monoclinic Ga2O3, germanium incorporated on the gallium sublattice next to carbon incorporated on the oxygen sublattice (Ge_{Ga}–C_{O}) / hybrid DFT (HSE06) (remark: the host may rearrange around C_O–Ge_Ga(+7); C_O–Ge_Ga(+7) may not be converged) / net spin moment (charge +7) 0 μB
strontium lanthanum zinc silicide SrLaZn2Si2 in P-3m1, (10-10)-oriented surface, terminated by a half-occupied layer of SrLa over ZnSi / DFT (r2SCAN) / surface energy 1.41 J/m2
CaH2P2O7 in C2/c, sulfur incorporated on the oxygen sublattice (S_{O}), site 4e at 0 0.53 0.25, in the growth that favours it most / r2SCAN with HSE06 band edges (remark: further charges may be stable) / formation energy with Fermi level in mid gap 1.50 eV
strontium zinc palladium oxide Sr3ZnPdO6 in R-3c, missing palladium atom (v_{Pd}) / hybrid DFT (HSE06) (remark: further charges may be stable) / transition level above valence band (-2/-4) 1.83 eV / transition level below conduction band (-2/-4) 2.00 eV